1. CuIn2Bi (space group R3m): SevenNet-0 (machine-learned potential) G$_{VRH}$ 6.46 GPa, VRH Young's modulus 18.54 GPa, C$_{11}$ 55.49 GPa, C$_{12}$ 43.47 GPa, C$_{13}$ 44.09 GPa, C$_{33}$ 54.76 GPa
2. Pt$_4$Si$_3$Sr$_2$ (space group I-4m2, no. 119): PET-OMat-S (machine-learned potential) G$_{VRH}$ 32.53 GPa, VRH Young's modulus 88.46 GPa, C$_{11}$ 148.0 GPa, C$_{12}$ 64.17 GPa, C$_{13}$ 90.02 GPa, C$_{33}$ 174.3 GPa
3. V6C3B (space group R3): PET-OMAD-S (machine-learned potential) G$_{VRH}$ 131.4 GPa, VRH Young's modulus 334.2 GPa, C$_{11}$ 398.6 GPa, C$_{12}$ 159.4 GPa, C$_{13}$ 170.7 GPa, C$_{33}$ 399.8 GPa
4. Al$_3$CuNi$_2$ (space group P3m1, no. 156): MACE-MPA-0 (machine-learned potential) G$_{VRH}$ 45.46 GPa, VRH Young's modulus 121.2 GPa, C$_{11}$ 163.1 GPa, C$_{12}$ 90.50 GPa, C$_{13}$ 82.87 GPa, C$_{33}$ 273.0 GPa
5. Mg4PdHg2 (space group R-3m): MACE-MPA-0 (machine-learned potential) G$_{VRH}$ 19.40 GPa, VRH Young's modulus 51.17 GPa, C$_{11}$ 80.35 GPa, C$_{12}$ 39.03 GPa, C$_{13}$ 24.43 GPa, C$_{33}$ 87.50 GPa
6. Cs2RuI6 (space group Fm-3m): MACE-MPA-0 (machine-learned potential) G$_{VRH}$ 2.98 GPa, VRH Young's modulus 7.92 GPa, C$_{11}$ 9.99 GPa, C$_{12}$ 6.66 GPa, C$_{44}$ 4.39 GPa, Poisson's ratio from the Hill-averaged bulk and shear moduli 0.330
7. ThMn12-type Fe$_{12}$La: PET-OMat-S (machine-learned potential) G$_{VRH}$ 52.83 GPa, VRH Young's modulus 129.5 GPa, C$_{11}$ 160.7 GPa, C$_{12}$ 37.98 GPa, C$_{13}$ 38.20 GPa, C$_{33}$ 157.1 GPa
8. NNbV (space group P4/nmm, no. 129): MACE-MPA-0 (machine-learned potential) G$_{VRH}$ 103.6 GPa, VRH Young's modulus 274.7 GPa, C$_{11}$ 391.7 GPa, C$_{12}$ 228.9 GPa, C$_{13}$ 149.0 GPa, C$_{33}$ 520.3 GPa
9. AgCu$_2$S$_4$Sb (space group I-42m, no. 121): PET-MAD-S 1.6 (machine-learned potential) G$_{VRH}$ 22.00 GPa, VRH Young's modulus 59.60 GPa, C$_{11}$ 87.00 GPa, C$_{12}$ 61.22 GPa, C$_{13}$ 59.08 GPa, C$_{33}$ 82.97 GPa
10. Cl$_6$InNa$_3$ (space group R3, no. 146): PET-OMat-S (machine-learned potential) G$_{VRH}$ 8.35 GPa, VRH Young's modulus 22.10 GPa, C$_{11}$ 33.04 GPa, C$_{12}$ 17.06 GPa, C$_{13}$ 14.56 GPa, C$_{33}$ 30.40 GPa
11. MgS$_2$V (space group C2/m, no. 12): PBEsol G$_{VRH}$ 54.03 GPa, VRH Young's modulus 135.6 GPa, maximum zone-centre vibrational frequency of the computational cell 327.8 cm-1, Poisson's ratio from the Hill-averaged bulk and shear moduli 0.255, v$_L$ (polycrystal) 6.747 km s⁻¹, shear sound speed (polycrystalline) 3.869 km s⁻¹
12. FeNiPt$_2$ (space group P-1, no. 2): PET-OMat-S (machine-learned potential) G$_{VRH}$ 92.23 GPa, VRH Young's modulus 233.8 GPa, Poisson's ratio from the Hill-averaged bulk and shear moduli 0.267, v$_L$ (polycrystal) 4.285 km s⁻¹, shear sound speed (polycrystalline) 2.415 km s⁻¹, Debye temperature Θ$_D$ from the average sound velocity 338.0 K
13. AgCu$_3$Pt$_2$ (space group P4/mmm, no. 123): EAM (force field) G$_{VRH}$ 49.36 GPa, VRH Young's modulus 133.3 GPa, C$_{11}$ 227.3 GPa, C$_{12}$ 90.26 GPa, C$_{13}$ 131.2 GPa, C$_{33}$ 178.2 GPa
14. Cd$_2$Hg$_2$SeTe$_3$ (space group P1, no. 1): PET-OMat-S (machine-learned potential) G$_{VRH}$ 13.09 GPa, VRH Young's modulus 34.97 GPa, maximum zone-centre vibrational frequency of the computational cell 156.0 cm-1, energy difference ΔE with respect to the Amm2 ordered configuration 2.551 meV per atom, Poisson's ratio from the Hill-averaged bulk and shear moduli 0.336, v$_L$ (polycrystal) 2.868 km s⁻¹
15. CuV$_5$ (space group P4/mmm, no. 123): SevenNet-l3i5 (machine-learned potential) G$_{VRH}$ 44.73 GPa, VRH Young's modulus 122.0 GPa, C$_{11}$ 210.2 GPa, C$_{12}$ 129.8 GPa, C$_{13}$ 115.2 GPa, C$_{33}$ 199.9 GPa
16. magnesium (Mg) (space group I4/mmm, no. 139): MEAM (force field) (remark: doubtful: it relaxed to a cell whose proportions differ from the given one's by over 8%) G$_{VRH}$ 18.68 GPa, VRH Young's modulus 48.07 GPa, C$_{11}$ 46.79 GPa, C$_{12}$ 32.86 GPa, C$_{44}$ 35.25 GPa, Poisson's ratio from the Hill-averaged bulk and shear moduli 0.286; vs observed: Mg (P63/mmc): Young's modulus 44.7 GPa; Mg (hcp, P63/mmc): shear modulus 17.3 GPa (polycrystal); Mg (phase not stated): Poisson's ratio 0.279 (80 K)
17. Pb$_2$S$_3$Sn (space group Immm, no. 71), initial space group Imm2: LDA G$_{VRH}$ 37.42 GPa, VRH Young's modulus 94.19 GPa, energy relative to the Immm phase 0.00 meV per atom, Poisson's ratio from the Hill-averaged bulk and shear moduli 0.259, v$_L$ (polycrystal) 3.980 km s⁻¹, shear sound speed (polycrystalline) 2.271 km s⁻¹
18. BiCdPbSb (space group I2$_1$2$_1$2$_1$, no. 24): PET-OMat-S (machine-learned potential) G$_{VRH}$ 11.08 GPa, VRH Young's modulus 29.64 GPa, Poisson's ratio from the Hill-averaged bulk and shear moduli 0.337, v$_L$ (polycrystal) 2.573 km s⁻¹, shear sound speed (polycrystalline) 1.276 km s⁻¹, Debye temperature Θ$_D$ from the average sound velocity 125.0 K
19. Sn$_3$TlY$_{12}$ (space group P4/mmm, no. 123): SevenNet-0 (machine-learned potential) G$_{VRH}$ 8.16 GPa, VRH Young's modulus 23.16 GPa, C$_{11}$ 52.48 GPa, C$_{12}$ 46.58 GPa, C$_{13}$ 45.36 GPa, C$_{33}$ 53.50 GPa
20. Ag$_6$AlInMg$_8$ (space group I4/mmm, no. 139): PET-OMAD-S (machine-learned potential) G$_{VRH}$ 18.99 GPa, VRH Young's modulus 51.53 GPa, C$_{11}$ 105.2 GPa, C$_{12}$ 21.82 GPa, C$_{13}$ 57.15 GPa, C$_{33}$ 60.23 GPa
21. Ag$_2$CuInS$_4$ (space group Aem2, no. 39): PET-OMat-S (machine-learned potential) G$_{VRH}$ 10.28 GPa, VRH Young's modulus 29.20 GPa, maximum zone-centre vibrational frequency of the computational cell 291.6 cm-1, energy difference ΔE with respect to the I-4 ordered configuration 6.056 meV per atom, Poisson's ratio from the Hill-averaged bulk and shear moduli 0.420, v$_L$ (polycrystal) 3.936 km s⁻¹
22. FH$_5$Rb$_2$Si (space group I4mm, no. 107): PET-MAD-S 1.6 (machine-learned potential) G$_{VRH}$ 9.37 GPa, VRH Young's modulus 24.02 GPa, C$_{11}$ 36.70 GPa, C$_{12}$ 11.07 GPa, C$_{13}$ 10.91 GPa, C$_{33}$ 27.55 GPa
23. CoCu4Al2 (space group R-3m): SevenNet-0 (machine-learned potential) G$_{VRH}$ 39.55 GPa, VRH Young's modulus 106.9 GPa, C$_{11}$ 167.2 GPa, C$_{12}$ 91.38 GPa, C$_{13}$ 82.06 GPa, C$_{33}$ 246.8 GPa
24. MnRh$_3$Sc$_2$ (space group P-3m1, no. 164): PET-OMat-S (machine-learned potential) G$_{VRH}$ 63.91 GPa, VRH Young's modulus 165.5 GPa, C$_{11}$ 221.6 GPa, C$_{12}$ 92.03 GPa, C$_{13}$ 88.95 GPa, C$_{33}$ 228.9 GPa